Calculated properties

Within RPBE//rev-vdW-DF2, the reaction CHCC(C)CC* → CCCC* + CHC* on Ru(10-11) is found to have an activation energy from the adsorbed reactant of 1.05 eV.
the dissociation of adsorbed CHNH into adsorbed HCN and H on the Co/Si-terminated CoSi$_{2}$(110) surface was studied in optB88-vdW//rev-vdW-DF2 (remark: the same calculation in rev-vdW-DF2 missed its lab check), where its activation energy from the adsorbed reactant equals 1.38 eV.
the elementary step CH$_{2}$C(C)NH$_{2}$* + * → CHC(C)NH$_{2}$* + H* on Co(0001) was studied in optB88-vdW//rev-vdW-DF2 (remark: the same calculation in rev-vdW-DF2 missed its lab check), where its activation energy from the adsorbed reactant equals 0.54 eV.
the dissociation of adsorbed CH$_{2}$CHCH$_{2}$ into adsorbed CH$_{2}$CHCH and H on the Al/Ir-terminated IrAl(110) surface was studied in optB88-vdW//rev-vdW-DF2 (remark: the same calculation in rev-vdW-DF2 missed its lab check), where its activation energy from the adsorbed reactant equals 0.94 eV.